Computed values

Mn in the core of the Σ13 (431)[-111] STGB in FCC Cu (substituting for Cu, 1.02 solute atoms per nm²) was studied in LDA + Landauer transport (remark: the same calculation in r2SCAN missed its lab check on pure metals' clean boundaries; the functionals differ widely on the added resistance; what a magnetic solute adds depends strongly on the functional; may not be converged), where its specific resistance of one spin channel alone (spin up) equals 0.294 fΩ m² and its specific resistance of one spin channel alone (spin down) equals 0.395 fΩ m².